Calculated properties

1. Cr3Ni3Pd in Cm, No. 8: r²SCAN largest atomic moment 2.91 μB, magnetisation 0.00 T, size of the spin polarisation at Fermi level 0.00 %, lead of parallel spins over the best other order -323 meV per magnetic atom
2. Cs2TiS3 in Cmcm, (221) surface: r2SCAN+rVV10 surface energy 0.35 J/m2
3. Fe2Mg2Se5 in C2/m, No. 12: r2SCAN+rVV10 net magnetic moment 0.00 μB/atom
4. O6Sr2TaTi in P2_1/c, No. 14: r2SCAN+U density 6.53 g/cm³, energy above competing phases -20 meV/atom
5. CuBi in P63/m: optB86b-vdW net magnetic moment 0.00 μB/atom
6. Li2PtH6 in Fm-3m, temperature: 300: Boltzmann equation in r2SCAN mean width of the phonons, as a share of their frequency, at 300 K by the Boltzmann equation in r2SCAN 55.10 %
7. CuAl2PN4 in Pc: r²SCAN net magnetic moment 0.00 μB/atom
8. C4ScTa4Zr in R-3m, No. 166: the RPA on formation and cohesion (on r2SCAN's orbitals) (remark: from hcp Zr) formation energy by the RPA -0.78 eV per atom